{"compound": "F-covered Si0.5Ge0.5(100) surface (2×1, 1 F on each dimer atom)", "system": "etch step F2(g) → F (on a further Si) + F (on the site's own Si and its neighbour Ge), with the surface's Si-Ge parted (the first reaction of F2 near the Si-Si back bond of (*Ge)(*GeF)(*Si)SiF), at a site with one Si that starts bonded to F at 1.59, Si at 2.35, Ge at 2.39 and Ge at 2.47 Å, 1.22 nm² cell", "method": "r2SCAN+rVV10", "remark": "this method missed its lab check on barriers; another bond may react more easily; one random arrangement of the alloy; the saddle may be that of another motion", "activation barrier (from the adsorbed state) [eV]": 0.09, "transition-state energy (relative to the separated reactants) [eV]": -0.16, "reverse barrier [eV]": 6.65, "overall barrier (largest rise from any state to a later one) [eV]": 0.09}
{"compound": "non-crystalline Si3N4 with areal densities of 4.3 fluorine atoms/nm² and 4.3 NH groups/nm²", "system": "etch step (*N)SiF3 + H(g) → *N• + SiHF3(g) (H• breaking the last Si-N back bond, from the Si side; once the site has reacted with 2 HF), at a site with one Si that starts bonded to F at 1.57, F at 1.58, F at 1.58 and N at 1.67 Å, whose 1.67 Å bond breaks, 1.16 nm² cell", "method": "RPBE//r2SCAN+rVV10", "remark": "r2SCAN+rVV10 missed its lab check on barriers; its edge-sharing tetrahedra may be unusually reactive; no saddle was found; one patch of a glass that a learned potential made; one site of one small amorphous model; semilocal DFT tends to lower or remove radicals' barriers; the surface is metastable, as it has a lower form", "activation barrier (from the adsorbed state) [eV]": 0.30, "overall barrier (largest rise from any state to a later one, desorption included) [eV]": 0.39}
{"compound": "methylated amorphous SiO2 (a model of SiOCH), with 2.8 Si-CH3 and 1.4 OH per nm²", "system": "reaction Ru(dmbd)(CO)3 → Ru(dmbd)(CO)2* + CO (Ru(dmbd)(CO)3 = tricarbonyl(2,3-dimethylbutadiene)ruthenium), 1.45 nm² cell", "method": "ωB97M-V//r2SCAN+rVV10", "remark": "r2SCAN+rVV10 missed its lab check on barriers; one patch of a glass that a learned potential made; the slab may have a lower form", "activation barrier (from the adsorbed state) [eV]": 1.65, "transition-state energy (relative to the separated reactants) [eV]": 0.92}
{"compound": "H-terminated Si(110) (one H per top-layer Si atom)", "system": "reaction Si-H* + PH2(tBu) → Si-PH(tBu)* + H2 (PH2(tBu) = (tert-butyl)phosphine), cell footprint 1.25 nm²", "method": "optB88-vdW//r2SCAN+rVV10", "remark": "r2SCAN+rVV10 missed its lab check on barriers", "activation barrier (from the adsorbed state) [eV]": 1.99, "transition-state energy (relative to the separated reactants) [eV]": 1.57}
{"compound": "(010)-oriented β-Ga2O3 with a hydroxylated surface, 5.8 terminal and 5.8 bridge-bonded OH per nm²", "system": "reaction O-H* + Zr(NMe2)4 → O-Zr(NMe2)3* + HNMe2 (first ligand exchange), cell cross-section 1.37 nm² parallel to the surface", "method": "HSE06-D3(BJ)//r2SCAN+rVV10", "remark": "r2SCAN+rVV10 missed its lab check on barriers; a barrierless path may exist; other bonds change too", "activation barrier (from the start of the path) [eV]": 0.15, "transition-state energy (relative to the separated reactants) [eV]": -1.65, "reverse barrier (from the adsorbed products) [eV]": 0.92, "overall barrier (largest rise from any state to a later one, desorption included) [eV]": 0.86}
{"compound": "a-HfO2 (6.7 OH/nm²)", "system": "reaction O-H* + Ru(EtCp)(NC4H4) → O-Ru(EtCp)* + pyrrole (Ru(EtCp)(NC4H4) = (ethylcyclopentadienyl)(pyrrolyl)ruthenium), cell footprint 1.19 nm²", "method": "ωB97M-V//r2SCAN+rVV10", "remark": "r2SCAN+rVV10 missed its lab check on barriers; one patch of a glass that a learned potential made", "activation barrier (from the adsorbed state) [eV]": 2.01, "transition-state energy (relative to the separated reactants) [eV]": -0.03}
{"compound": "a-InGaZnO4 with 6.9 OH/nm²", "system": "etch step *Zn + *OH + HI(g) → *Zn-I + H2O(g) (HI turning OH into H2O, with its I going to Zn), simulation cell with a 1.16 nm² cross-section parallel to the surface", "method": "r2SCAN+rVV10", "remark": "not checked against measurements; no saddle was found; one patch of a glass that a learned potential made; the barrier from the intact adsorbed state is unknown; the surface is metastable, as it has a lower form", "activation barrier (from the start of the path) [eV]": 0.00, "overall barrier (largest rise from any state to a later one, desorption included) [eV]": 0.29}
{"compound": "AlN(0001), with NH2 on three in four of the top Al atoms and NH3 on the rest", "system": "reaction N-H* + MoO2(acac)2 → N-MoO2(acac)* + Hacac (MoO2(acac)2 = bis(acetylacetonato)dioxomolybdenum), 1.00 nm² cell", "method": "rev-vdW-DF2//r2SCAN+rVV10", "remark": "r2SCAN+rVV10 missed its lab check on barriers; a higher saddle may lie on the way; an unconfirmed saddle; crowded by its periodic images; the polar slab has an unscreened field", "activation barrier (from the adsorbed state) [eV]": 1.94}
{"compound": "TiN(111), with a full layer of O in the places of the next N, and H on one O in three", "system": "reaction C5H13O3Si* + H* → C5H14O3Si at a full inhibitor layer of trimethoxy(propyl)silane (bound by Si(nPr)(OMe)3 + H* → SiC5H13O2* + CH4O; 1.8 per nm²), 1.62 nm² cell", "method": "optB88-vdW//r2SCAN+rVV10", "remark": "r2SCAN+rVV10 missed its lab check on layers' densities and losses", "activation barrier [eV]": 1.76, "reaction energy (to the adsorbed products) [eV]": 1.66, "reaction energy (to the separated products) [eV]": 3.60, "desorption energy of the gaseous product [eV]": 1.94}
{"compound": "hydroxylated monoclinic ZrO2(-111) facet bearing 4.5 bridging OH groups per square nanometer", "system": "reaction Mo(CO)6 → Mo(CO)5* + CO, cell footprint 1.33 nm²", "method": "rev-vdW-DF2//r2SCAN+rVV10", "remark": "r2SCAN+rVV10 missed its lab check on barriers", "activation barrier (from the adsorbed state) [eV]": 1.06, "transition-state energy (relative to the separated reactants) [eV]": 0.56}